When Ir substituting for Ga in hexagonal GaN (charge 0, spin 1, about Cs symmetry, nucleus: Ga with 4 N at 1.93 to 1.95 Å, 3.15 Å from the atom with the most spin, mean of 2 alike) is calculated with PBEsol on HSE06 geometries, the ⁶⁹Ga quadrupole coupling constant is -5.57 MHz and the spin density integrated over the atom's Voronoi cell is 0.022 electrons.